compound  case  theory  remark  isotropic part of the zinc-67 hyperfine coupling [MHz]  ⁶⁷Zn anisotropic hyperfine constant b (A∥ = a + 2b) [MHz]
zinc oxide (ZnO)  vanadium incorporated on the zinc sublattice, charge +2, spin 1/2, about Cs symmetry, nucleus: Zn with 4 O at 1.94 to 2.10 Å, 3.28 Å from the atom with the most spin, mean of 4 alike  DD-PBE0 on HSE06 geometries  the isotropic part lacks core polarization  4.42  0.32